Simulation summary

Q: What does r²SCAN give for Y2NiPtC (P4/mmm, no. 123)?
A: The Drude plasma energy ħΩ_p is 4.17 eV, the r.m.s. Fermi speed is 5.04 ×10⁵ m/s, the ρλ is 15.2 ×10⁻¹⁶ Ω m², the minimum plasma frequency is 3.59 eV, the largest principal value of ωp is 5.13 eV and the ρ × λ (best axis) is 9.54 ×10⁻¹⁶ Ω m².

Task: estimate the r²SCAN result for ZrNb2Pd9 (I4/mmm).
Answer: Drude plasma energy ħΩ_p 4.10 eV, r.m.s. Fermi speed 5.32 ×10⁵ m/s, ρλ 16.8 ×10⁻¹⁶ Ω m², minimum plasma frequency 2.65 eV, largest principal value of ωp 4.65 eV and ρ × λ (best axis) 12.8 ×10⁻¹⁶ Ω m²

Task: estimate the r²SCAN result for MgFe6P4 (P-6m2, no. 187).
Answer: Drude plasma energy ħΩ_p 1.50 eV, r.m.s. Fermi speed 1.60 ×10⁵ m/s, ρλ 38.0 ×10⁻¹⁶ Ω m², minimum plasma frequency 1.39 eV, largest principal value of ωp 1.56 eV and ρ × λ (best axis) 36.3 ×10⁻¹⁶ Ω m²

Q: What does r²SCAN give for Ti4AlSnC2 (P-6m2, no. 187)?
A: The Drude plasma energy ħΩ_p is 3.82 eV, the r.m.s. Fermi speed is 4.79 ×10⁵ m/s, the ρλ is 16.6 ×10⁻¹⁶ Ω m², the minimum plasma frequency is 2.79 eV, the largest principal value of ωp is 4.24 eV and the ρ × λ (best axis) is 13.4 ×10⁻¹⁶ Ω m².

Q: What does r²SCAN give for YMg9Pd3 (C2/m, no. 12)?
A: The Drude plasma energy ħΩ_p is 3.99 eV, the r.m.s. Fermi speed is 5.09 ×10⁵ m/s, the ρλ is 17.5 ×10⁻¹⁶ Ω m², the minimum plasma frequency is 3.73 eV, the largest principal value of ωp is 4.35 eV and the ρ × λ (best axis) is 15.7 ×10⁻¹⁶ Ω m².

Task: estimate the r²SCAN result for NiCuAu2 (Cmmm, no. 65).
Answer: Drude plasma energy ħΩ_p 4.08 eV, r.m.s. Fermi speed 5.56 ×10⁵ m/s, ρλ 18.1 ×10⁻¹⁶ Ω m², minimum plasma frequency 3.68 eV, largest principal value of ωp 4.46 eV and ρ × λ (best axis) 15.5 ×10⁻¹⁶ Ω m²

Q: What does r²SCAN give for Li2LaTa2O7 (I4/mmm, no. 139)?
A: The Drude plasma energy ħΩ_p is 2.60 eV, the r.m.s. Fermi speed is 5.39 ×10⁵ m/s, the ρλ is 39.5 ×10⁻¹⁶ Ω m², the minimum plasma frequency is 0.13 eV, the largest principal value of ωp is 3.18 eV and the ρ × λ (best axis) is 26.3 ×10⁻¹⁶ Ω m².

Q: What does r²SCAN give for NiTe2 (nickel ditelluride) (Pa-3, no. 205)?
A: The Drude plasma energy ħΩ_p is 1.36 eV, the r.m.s. Fermi speed is 3.34 ×10⁵ m/s and the ρλ is 97.7 ×10⁻¹⁶ Ω m².

Q: What does r²SCAN give for VMo2CoP4 (P-3m1, no. 164)?
A: The Drude plasma energy ħΩ_p is 3.00 eV, the r.m.s. Fermi speed is 3.31 ×10⁵ m/s, the ρλ is 19.5 ×10⁻¹⁶ Ω m², the minimum plasma frequency is 2.61 eV, the largest principal value of ωp is 3.65 eV and the ρ × λ (best axis) is 15.9 ×10⁻¹⁶ Ω m².

Task: estimate the r²SCAN+rVV10 result for TlPdTe (C2/m, no. 12).
Answer: Drude plasma energy ħΩ_p 2.75 eV, r.m.s. Fermi speed 5.33 ×10⁵ m/s, ρλ 36.7 ×10⁻¹⁶ Ω m², minimum plasma frequency 1.82 eV, largest principal value of ωp 3.29 eV and ρ × λ (best axis) 25.9 ×10⁻¹⁶ Ω m²

Task: estimate the r²SCAN result for Zr3As (P4_2/n, no. 86).
Answer: Drude plasma energy ħΩ_p 1.56 eV, r.m.s. Fermi speed 1.69 ×10⁵ m/s, ρλ 37.6 ×10⁻¹⁶ Ω m², minimum plasma frequency 1.37 eV, largest principal value of ωp 1.89 eV and ρ × λ (best axis) 28.4 ×10⁻¹⁶ Ω m²

Task: estimate the r²SCAN result for Hf2PdGa (Amm2, no. 38).
Answer: Drude plasma energy ħΩ_p 3.85 eV, r.m.s. Fermi speed 3.60 ×10⁵ m/s, ρλ 12.8 ×10⁻¹⁶ Ω m², minimum plasma frequency 2.91 eV, largest principal value of ωp 4.47 eV and ρ × λ (best axis) 10.5 ×10⁻¹⁶ Ω m²

Task: estimate the r²SCAN result for La2NiRuB2N2 (P-4m2, no. 115).
Answer: Drude plasma energy ħΩ_p 3.56 eV, r.m.s. Fermi speed 5.20 ×10⁵ m/s, ρλ 21.0 ×10⁻¹⁶ Ω m², minimum plasma frequency 3.20 eV, largest principal value of ωp 3.73 eV and ρ × λ (best axis) 18.4 ×10⁻¹⁶ Ω m²

Q: What does r²SCAN give for Nb12CuAl3 (Pmmm, no. 47)?
A: The Drude plasma energy ħΩ_p is 3.09 eV, the r.m.s. Fermi speed is 2.39 ×10⁵ m/s, the ρλ is 13.5 ×10⁻¹⁶ Ω m², the minimum plasma frequency is 2.97 eV, the largest principal value of ωp is 3.16 eV and the ρ × λ (best axis) is 12.7 ×10⁻¹⁶ Ω m².

Q: What does r²SCAN give for LaGaGe2 (P4/mmm, no. 123)?
A: The Drude plasma energy ħΩ_p is 6.48 eV, the r.m.s. Fermi speed is 9.19 ×10⁵ m/s, the ρλ is 11.4 ×10⁻¹⁶ Ω m², the minimum plasma frequency is 5.99 eV, the largest principal value of ωp is 6.71 eV and the ρ × λ (best axis) is 10.9 ×10⁻¹⁶ Ω m².

Task: estimate the r²SCAN result for La2TiPt4Ga3 (P-4m2).
Answer: Drude plasma energy ħΩ_p 3.06 eV, r.m.s. Fermi speed 3.33 ×10⁵ m/s, ρλ 18.7 ×10⁻¹⁶ Ω m², minimum plasma frequency 1.26 eV, largest principal value of ωp 3.64 eV and ρ × λ (best axis) 13.2 ×10⁻¹⁶ Ω m²

Q: What does r²SCAN give for Sc2ZrCo (Cmcm)?
A: The Drude plasma energy ħΩ_p is 2.77 eV, the r.m.s. Fermi speed is 2.74 ×10⁵ m/s, the ρλ is 19.2 ×10⁻¹⁶ Ω m², the minimum plasma frequency is 1.45 eV, the largest principal value of ωp is 3.97 eV and the ρ × λ (best axis) is 9.93 ×10⁻¹⁶ Ω m².

Q: What does r²SCAN give for AuBe5-type LuCu5?
A: The Drude plasma energy ħΩ_p is 4.12 eV, the r.m.s. Fermi speed is 3.98 ×10⁵ m/s and the ρλ is 13.2 ×10⁻¹⁶ Ω m².

Q: What does r²SCAN give for Zr3AgN (Pm-3m, no. 221)?
A: The Drude plasma energy ħΩ_p is 4.04 eV, the r.m.s. Fermi speed is 4.67 ×10⁵ m/s and the ρλ is 14.3 ×10⁻¹⁶ Ω m².

Task: estimate the r²SCAN result for VNiPt (Imm2).
Answer: Drude plasma energy ħΩ_p 5.01 eV, r.m.s. Fermi speed 3.98 ×10⁵ m/s, ρλ 8.27 ×10⁻¹⁶ Ω m², minimum plasma frequency 2.88 eV, largest principal value of ωp 6.61 eV and ρ × λ (best axis) 4.86 ×10⁻¹⁶ Ω m²

Task: estimate the r²SCAN result for FeIr3 (Pm-3m, no. 221).
Answer: Drude plasma energy ħΩ_p 5.01 eV, r.m.s. Fermi speed 3.72 ×10⁵ m/s and ρλ 8.42 ×10⁻¹⁶ Ω m²

Task: estimate the r²SCAN result for ScTi2Ir2 (Cmcm, no. 63).
Answer: Drude plasma energy ħΩ_p 3.65 eV, r.m.s. Fermi speed 3.81 ×10⁵ m/s, ρλ 15.2 ×10⁻¹⁶ Ω m², minimum plasma frequency 2.05 eV, largest principal value of ωp 5.14 eV and ρ × λ (best axis) 8.12 ×10⁻¹⁶ Ω m²

Q: What does r²SCAN give for Ni3Zn (I4/mmm, no. 139)?
A: The Drude plasma energy ħΩ_p is 5.57 eV, the r.m.s. Fermi speed is 4.19 ×10⁵ m/s, the ρλ is 9.64 ×10⁻¹⁶ Ω m², the minimum plasma frequency is 5.27 eV, the largest principal value of ωp is 6.11 eV and the ρ × λ (best axis) is 9.59 ×10⁻¹⁶ Ω m².

Q: What does r²SCAN give for PdAuZnAl (F-43m, no. 216)?
A: The Drude plasma energy ħΩ_p is 8.72 eV, the r.m.s. Fermi speed is 12.9 ×10⁵ m/s and the ρλ is 8.36 ×10⁻¹⁶ Ω m².

Task: estimate the r²SCAN result for Ir3Pd (I4/mmm, no. 139).
Answer: Drude plasma energy ħΩ_p 6.82 eV, r.m.s. Fermi speed 4.63 ×10⁵ m/s, ρλ 5.46 ×10⁻¹⁶ Ω m², minimum plasma frequency 4.99 eV, largest principal value of ωp 7.57 eV and ρ × λ (best axis) 4.59 ×10⁻¹⁶ Ω m²

Q: What does r²SCAN give for Sc3PTe2 (C2/c)?
A: The Drude plasma energy ħΩ_p is 3.17 eV, the r.m.s. Fermi speed is 3.77 ×10⁵ m/s, the ρλ is 19.9 ×10⁻¹⁶ Ω m², the minimum plasma frequency is 2.28 eV, the largest principal value of ωp is 3.89 eV and the ρ × λ (best axis) is 14.3 ×10⁻¹⁶ Ω m².

Q: What does r²SCAN give for Mg6GaAl2 (C2/c, no. 15)?
A: The Drude plasma energy ħΩ_p is 5.13 eV, the r.m.s. Fermi speed is 7.52 ×10⁵ m/s, the ρλ is 15.2 ×10⁻¹⁶ Ω m², the minimum plasma frequency is 4.40 eV, the largest principal value of ωp is 5.79 eV and the ρ × λ (best axis) is 12.7 ×10⁻¹⁶ Ω m².

Task: estimate the r²SCAN result for Ti2RhPd (P4/mmm, no. 123).
Answer: Drude plasma energy ħΩ_p 4.73 eV, r.m.s. Fermi speed 3.80 ×10⁵ m/s, ρλ 9.34 ×10⁻¹⁶ Ω m², minimum plasma frequency 4.69 eV, largest principal value of ωp 4.82 eV and ρ × λ (best axis) 9.12 ×10⁻¹⁶ Ω m²

Q: What does r²SCAN give for La4CO2S (P2/m, no. 10)?
A: The Drude plasma energy ħΩ_p is 4.08 eV, the r.m.s. Fermi speed is 6.12 ×10⁵ m/s, the ρλ is 19.1 ×10⁻¹⁶ Ω m², the minimum plasma frequency is 3.75 eV, the largest principal value of ωp is 4.43 eV and the ρ × λ (best axis) is 16.5 ×10⁻¹⁶ Ω m².

Task: estimate the r²SCAN result for CsCl-type zirconium cobalt.
Answer: Drude plasma energy ħΩ_p 5.11 eV, r.m.s. Fermi speed 5.64 ×10⁵ m/s, ρλ 10.9 ×10⁻¹⁶ Ω m² and current spin polarization 44 %

Task: estimate the r²SCAN result for Mg3Pt7 (C2/m, no. 12).
Answer: Drude plasma energy ħΩ_p 3.76 eV, r.m.s. Fermi speed 3.66 ×10⁵ m/s, ρλ 14.7 ×10⁻¹⁶ Ω m², minimum plasma frequency 3.04 eV, largest principal value of ωp 4.14 eV and ρ × λ (best axis) 12.0 ×10⁻¹⁶ Ω m²

Task: estimate the r²SCAN result for AgAu4Zn (C2/m, no. 12).
Answer: Drude plasma energy ħΩ_p 8.03 eV, r.m.s. Fermi speed 12.5 ×10⁵ m/s, ρλ 9.73 ×10⁻¹⁶ Ω m², minimum plasma frequency 7.91 eV, largest principal value of ωp 8.19 eV and ρ × λ (best axis) 9.47 ×10⁻¹⁶ Ω m²